Simulation summary

orthorhombic Y12Co5Sb [Immm] was studied in r²SCAN, where its DOS at EF with SOC equals 0.54 per eV per atom.
orthorhombic La3Pd4Sn4 [Immm] was studied in r²SCAN, where its DOS at EF with SOC equals 0.56 per eV per atom.
Within r²SCAN, HfRuRhZn [Pmmm] is found to have a DOS at EF with SOC of 0.46 per eV per atom and an atomisation energy per atom including spin-orbit effects of 5.36 eV/atom.
Within r²SCAN, rhombohedral Ni3AuGe6 [R-3m] is found to have a DOS at EF with SOC of 0.32 per eV per atom.
hexagonal HfOs2 [P63/mmc] was studied in r²SCAN, where its DOS at EF with SOC equals 0.77 per eV per atom and its atomisation energy per atom including spin-orbit effects equals 7.67 eV/atom.
tetragonal ZrZnSb2 [P4/mmm] was studied in r²SCAN, where its DOS at EF with SOC equals 0.31 per eV per atom.
monoclinic ordered ScHf1.5Ti0.5N3 [C2/m] was studied in r²SCAN, where its DOS at EF with SOC equals 0.27 per eV per atom and its atomisation energy per atom including spin-orbit effects equals 6.98 eV/atom.
Within r²SCAN, tetragonal Cu4Au3Al4 [I4/mmm] is found to have a DOS at EF with SOC of 0.21 per eV per atom.
Within r2SCAN+rVV10, monoclinic La4AuTe2Se [P2/m] is found to have a DOS at EF with SOC of 0.80 per eV per atom.
monoclinic Ti2SbSe6 [C2/m] was studied in r2SCAN+rVV10, where its DOS at EF with SOC equals 0.24 per eV per atom.
Within r²SCAN, MgPd2Au3 [P-1] is found to have a DOS at EF with SOC of 0.32 per eV per atom.
SrCaPt2 [P-6m2] was studied in r²SCAN, where its DOS at EF with SOC equals 0.32 per eV per atom.